| Compound | Symmetry | System | Theory | Remark | Result |
|---|---|---|---|---|---|
| molybdenum disilicide | No. 180 | C40-type, [0001] tensile loading, transverse and shear stresses relaxed | r2SCAN | treated as a metal, though r2SCAN gives it a small gap | smallest Christoffel matrix eigenvalue ρv² over all directions at 10% tensile strain 94.6 GPa; smallest Christoffel matrix eigenvalue ρv² over all directions at 12.5% tensile strain 83.9 GPa |
| reaction Ru(Me-amd)2(CO)2* → Ru(CH3NC(CH3)NCH2)(Me-amd)(CO)2* + H* on Ru/Si-terminated CsCl-type RuSi(110) | - | Me-amd: N,N'-dimethylacetamidinate | harmonic transition-state theory on RPBE//rev-vdW-DF2 | the barrier may be too low, as DFT didn't follow the whole path; the reactant is unbound in this method, so this means little | log10(kf/s⁻¹) at 200 °C -0.2; log10(kf/s⁻¹) at 300 °C 1.9; log10(kf/s⁻¹) at 400 °C 3.3 |
| PF3 adlayer on the Rh(100) surface | - | lateral cell area: 1.16 nm² | rev-vdW-DF2 | - | mean adsorption energy (per adsorbate, negative for favorable adsorption) at a surface density of 6.0 nm⁻² -1.45 eV; mean adsorption energy (per adsorbate, negative for favorable adsorption) at a surface density of 6.9 nm⁻² -1.14 eV |
| molybdenum | No. 229 | ordered substitutional alloy with Ga occupying 1/16 of the Mo sites, uncharged Mo15Ga ordered cell, symmetry Pm-3m, pulled along [100] under uniaxial stress | r2SCAN | - | lateral strain ε_lat parallel to [010] at 1% axial extension -0.3 %; lateral strain ε_lat parallel to [010] at 2.5% axial extension -0.7 %; lateral strain ε_lat parallel to [010] at 5% axial extension -1.3 %; lateral strain ε_lat parallel to [010] at 7.5% axial extension -2.0 %; lateral strain ε_lat parallel to [010] at 10% axial extension -2.8 %; lateral strain ε_lat parallel to [010] at 12.5% axial extension -3.6 % |
| gas-phase ion-pair formation e⁻ + Ru(acac)2(cod) → Ru(acac)2⁻ + cod⁺ + e⁻ | - | acac: acetylacetonato, cod: 1,5-cyclooctadiene | r2SCAN-D4//ωB97X-D3(BJ) | not checked against measurements | minimum energy thermochemically required for the reaction at 0 K 9.54 eV |
| SiHCl3* dissociation into SiCl3* and H* on the Si-terminated (112) surface of tetragonal WSi2 with 8.0 preadsorbed Cl atoms per nm² | - | lateral cell area: 1.24 nm² | rev-vdW-DF2 | this method missed its lab check on clean surfaces' barriers; the surface itself rearranges; counts from the reactant's rearranged layer; the top may be too high, as its layer is in a higher form than the reactant's; may include a further rebuilding of the surface | TS energy vs. gas-phase reactant 2.55 eV |
| amorphous InGaO_x (In/Ga = 1/2) | - | O atom (bonded to 1 In and 2 Ga; 1.56 Å from the defect) at interstitial H (charge -1; as a hydroxyl; nearest metals Ga at 2.4 Å, Ga at 2.5 Å, Ga at 2.6 Å, Ga at 2.6 Å and In at 2.8 Å) | r2SCAN | not checked against measurements; a learned potential made the glass; metals trap two of the electrons, and in HSE06 such forms are almost never as stable as charge +1; includes a lasting rearrangement of the glass; without the cell's charged background, about 0.2 eV higher per unit of positive charge; with the core hole its sign may differ | initial-state ΔBE(O 1s) vs. the O mean in the defect-free film 0.30 eV; O 1s BE shift (initial state only, same atom, defective minus pristine) 0.08 eV |
| Si3N4 on polar-face Al0.25Ga0.75N | - | Si atom (bonded to 4 N at 1.71 to 1.87 Å; 1.9 Å from the defect's centre; 1.2 Å into the amorphous Si3N4 from the interface at the N face (000-1) of Al0.25Ga0.75N) at an N dangling bond (backed by two Ga and one Al) (charge -1; 0.7 Å into the Al0.25Ga0.75N from the interface at the N face (000-1) of Al0.25Ga0.75N) in a stack | HSE06 ΔSCF | atoms' shifts narrowly missed their lab check; one small model of the interface; the defect has rebonded away from its first site; the frozen core made Si's shifts 12% too large in test molecules | silicon 2p binding energy minus its average over the interior of the amorphous Si3N4 lacking the defect -0.56 eV |
| ferroelectric LiNbO3 | R3c | Pd on Nb's site | r2SCAN | - | dNN(Pd–O) at q = +2 1.94 Å; magnitude of the Pd displacement from its lattice site for defect charge +2 0.19 Å; dNN(Pd–O) at q = +1 1.92 Å; magnitude of the Pd displacement from its lattice site for defect charge +1 0.16 Å; dNN(Pd–O) at q = 0 1.89 Å; magnitude of the Pd displacement from its lattice site for defect charge 0 0.15 Å |
| rock salt Al0.75Sc0.25N with Mg on 8.33% of the cation sites and Zr on 8.33% of the cation sites | - | stress-free, one quasi-random Al28Sc12Zr4Mg4N48 cell | PBEsol | the same calculation in HSE06 missed its lab check | calculated VBM–CBM gap (counting any defect levels) 1.1 eV |
| protonolysis reaction SiHCl3(g) + CH3CH2OH(g) → SiCl3OCH2CH3(g) + H2(g) | - | - | transition-state theory with Eckart tunneling on ωB97M-V//ωB97X-D3(BJ) | this method missed its lab check on rates | log₁₀[k∞(100 °C)/(cm³ molec⁻¹ s⁻¹)] -30.0; log₁₀[k∞(200 °C)/(cm³ molec⁻¹ s⁻¹)] -27.0; log₁₀[k∞(300 °C)/(cm³ molec⁻¹ s⁻¹)] -24.9; log₁₀[k∞(400 °C)/(cm³ molec⁻¹ s⁻¹)] -23.4 |
| clean (10-10) surface of AlN | - | reaction Ti(NMe2)4 → Ti(NMe2)3* + NMe2* (dissociative adsorption), lateral cell area of 0.93 nm² | rev-vdW-DF2//r2SCAN+rVV10 | r2SCAN+rVV10 missed its lab check on barriers; a lower path may exist; crowded by its periodic images | Ea from the adsorbed state 1.03 eV; ETS relative to separated reactants -3.15 eV; reverse activation barrier Ea(rev) 1.28 eV |
| HCOOH(ads) → CHOH(ads) + O(ads) on the Pt(111) surface | - | - | RPBE//rev-vdW-DF2 | - | activation barrier relative to the adsorbed reactant 1.78 eV; TS energy vs. gas-phase reactant 1.82 eV |
| α-quartz SiO2(10-10) at 7.6 vicinal silanol groups/nm² | - | etch step (*O)2SiF2 + HF(g) → (*O)SiF3 + *OH (HF breaking the Si-O back bond, with a neighbouring group of the surface as the proton's relay; once the site has reacted with 1 HF), 1.31 nm² slab model | RPBE//r2SCAN+rVV10 | not checked against measurements | binding energy of the reactant to the surface (negative if bound) -0.45 eV; relative energy of the product (separated reactants = 0) -0.21 eV; product energy relative to the separated reactants at the best site found -0.34 eV |
| protonolysis reaction Si(CH3)4(g) + CH3SH(g) → Si(CH3)3(SCH3)(g) + CH4(g) | - | - | transition-state theory with Eckart tunneling on PBE0-D3(BJ)//ωB97X-D3(BJ) | the same calculation in ωB97M-V missed its lab check on rates | log₁₀[k∞(100 °C)/(cm³ molec⁻¹ s⁻¹)] -43.1; log₁₀[k∞(200 °C)/(cm³ molec⁻¹ s⁻¹)] -37.0; log₁₀[k∞(300 °C)/(cm³ molec⁻¹ s⁻¹)] -33.0; log₁₀[k∞(400 °C)/(cm³ molec⁻¹ s⁻¹)] -30.1 |
| interface model of monoclinic HfO2(001) on a-SiO2 | - | O atom (bonded to 1 Si at 1.59 Å and 1 Hf at 1.96 Å with an angle of 154°; 3.2 Å from the defect's centre; 1.5 Å into the amorphous SiO2 from the interface) at an O vacancy with added 2 H (charge 0; 1.2 Å into the monoclinic HfO2 from the interface) in a stack | PBEsol ΔSCF on HSE06 geometries | atoms' shifts narrowly missed their lab check; one small model of the interface; includes this model's interface dipole | O 1s core-level shift relative to the mean binding energy inside the defect-free monoclinic HfO2 0.08 eV; O 1s binding-energy shift excluding final-state screening, referenced to the average inside monoclinic HfO2 without the defect -0.66 eV; final-state contribution to the O 1s core-level shift relative to the average line inside defect-free monoclinic HfO2 0.74 eV |